[PBEsol on rescaled r2SCAN geometries] TiSi2 (Fddd), freestanding 0.87-nm-thick (111)-oriented thin film, a<b<c axis convention, 14 atomic layers, both sides ending in Si with the cut 0.28 Å above the next Si layer, ordered layer of adsorbed N (4.4 atoms/nm²) on the top surface, evaluated at 300 K for current along [10-1] (remark: not checked against measurements; for the clean film: partly reconstructed from the ideal cut): ballistic conductance ratio G/G_clean (same crystallographic direction) = 0.867
[RPBE on rescaled r2SCAN geometries] Rh (Fm-3m), freestanding 3.08-nm-thick (111)-oriented thin film, slab of 14 atomic layers, ordered O adlayer (8 atoms/nm²) on the top surface, 300 K, transport along [1-21] (remark: not checked against measurements; for the clean film: functionals differ widely on its moments): ballistic conductance ratio G/G_clean (same crystallographic direction) = 0.873